| crystal | space group | case | functional | remark | bond length r(C–O) at the defect centre (96-site cell, one-point Brillouin-zone sampling) [Å] | mean F–Hf distance over 2 neighbors of the defect F atom in a 96-site cell with one k-point [Å] |
|---|---|---|---|---|---|---|
| polar orthorhombic hafnium dioxide | Pca21, no. 29 | O-site F neighboring O-site C (F_{O}–C_{O}), charge +1, at a 3-fold site of O, C1 symmetry | HSE06 at r2SCAN's lattice | the structure may be metastable in r2SCAN | 1.578 | 2.177 |